DFT results

(101) YZnAsO surface (space group P4/nmm), outermost layer As, subsurface ZnO, from the bulk band edges | r2SCAN | electron affinity 3.25 eV